compound & space group & case & theory & result & measured \\
\hline
HfNbBi$_2$ & P2$_1$/m, monoclinic & - & phonons alone in r2SCAN, at 300 K & mean free path of electrons at 300 K in r2SCAN 16.4 nm & - \\
SnGeO$_3$ & R$\bar{3}$, rhombohedral & - & HSE06 & calculated least direct gap 4.14 eV; density 4.90 g/cm³; energy above competing phases -27 meV/atom & - \\
Li$_2$BaTb$_2$Sc$_2$Te$_6$ & R$\bar{3}$m, rhombohedral & - & r2SCAN & formation energy -1.44 eV per atom & - \\
W3B4 & P-4m2 & - & r2SCAN & bulk modulus 347 GPa & - \\
CaCuVO$_4$(OH) & P2$_1$2$_1$2$_1$, orthorhombic & temperature: 300 & Boltzmann equation in PET-OMat, on a structure that the potential relaxed and DFT didn't & mean width of the phonons, as a share of their frequency, at 300 K by the Boltzmann equation in a learned potential 7.11 %; share of the lattice thermal conductivity that is tunnelling between modes at 300 K by the Boltzmann equation in a learned potential 52.69 %; share of the heat-carrying phonons' scattering that is by four-phonon collisions at 300 K by the Boltzmann equation in a learned potential 18.5 %; free path beyond which half of the heat is carried at 300 K by the Boltzmann equation in a learned potential 4.4 nm & - \\
BiScS3 & Pnma & - & r2SCANh & formation energy -1.30 eV per atom & - \\
ordered K$_{0.5}$Li$_{0.5}$O & P6$_3$/mmc, hexagonal & - & r2SCAN & magnetic moment 0.00 μB per atom & - \\
ScCo$_2$B$_2$ & Fddd, orthorhombic & - & r2SCAN & highest vibration at Γ, without the longitudinal shift 812 cm⁻¹; lowest optical vibration 86 cm⁻¹; root-mean-square frequency of the vibrations 408 cm⁻¹ & - \\
ordered Cs$_2$SnBr$_{1.5}$Cl$_{4.5}$ & P4mm, tetragonal & temperature: 300 & r2SCAN & lattice thermal conductivity in its best direction at 300 K by the Boltzmann equation in r2SCAN 0.41 W/(m K); mean lattice thermal conductivity with one isotope of each element at 300 K by the Boltzmann equation in r2SCAN 0.39 W/(m K); share of the heat-carrying phonons' scattering that is by four-phonon collisions at 300 K by the Boltzmann equation in r2SCAN 23.1 %; free path beyond which half of the heat is carried at 300 K by the Boltzmann equation in r2SCAN 7.1 nm; lattice thermal conductivity along a at 300 K by the Boltzmann equation in r2SCAN 0.41 W/(m K); lattice thermal conductivity along b at 300 K by the Boltzmann equation in r2SCAN 0.41 W/(m K) & - \\
Ta2MoCN2 & Amm2, no. 38 & - & r2SCAN & formation energy -0.93 eV per atom & - \\
TiNbRu$_2$ & Fm$\bar{3}$m, cubic & - & r2SCAN & magnetic moment 0.00 μB per atom & - \\
K$_2$CdZn$_2$GeTe$_6$ & C2/c, monoclinic & temperature: 300 & Boltzmann equation in r2SCAN & mean lattice thermal conductivity at 300 K by the Boltzmann equation in r2SCAN 0.28 W/(m K); lattice thermal conductivity in its worst direction at 300 K by the Boltzmann equation in r2SCAN 0.18 W/(m K); ratio of the best direction's lattice thermal conductivity to the worst's at 300 K by the Boltzmann equation in r2SCAN 1.83; mean width of the phonons, as a share of their frequency, in r2SCAN at 300 K 6.9 %; share of the lattice thermal conductivity that is tunnelling between modes in r2SCAN at 300 K 57 % & - \\
In$_2$MoN$_4$ & Fd$\bar{3}$m, cubic & temperature: 300, grain: 20, mass of: Mo, mass: 183.8 & Boltzmann equation in r2SCAN+rVV10, with Mo's mass set to 183.8 & mean lattice thermal conductivity at 300 K by the Boltzmann equation in r2SCAN, with one element's mass changed 17.52 W/(m K); lattice thermal conductivity in its best direction at 300 K by the Boltzmann equation in r2SCAN, with one element's mass changed 17.52 W/(m K); lattice thermal conductivity in its worst direction at 300 K by the Boltzmann equation in r2SCAN, with one element's mass changed 17.52 W/(m K); ratio of the best direction's lattice thermal conductivity to the worst's at 300 K by the Boltzmann equation in r2SCAN, with one element's mass changed 1.00; mean lattice thermal conductivity with one isotope of each element at 300 K by the Boltzmann equation in r2SCAN, with one element's mass changed 18.15 W/(m K); mean width of the phonons, as a share of their frequency, at 300 K by the Boltzmann equation in r2SCAN, with one element's mass changed 1.56 % & - \\
ordered Hg$_{0.5}$Zn$_{0.5}$I$_2$ & I$\bar{4}$, tetragonal & - & r2SCAN & magnetic moment 0.00 μB per atom & - \\
ScNbN2 & C2/m & no spin & r2SCAN & volume 10.9 Å³ per atom & - \\
WC-type VN & P-6m2 & (11-21) surface & r2SCAN & work function 3.27 eV & VN (Fm-3m): work function 3.56 eV \\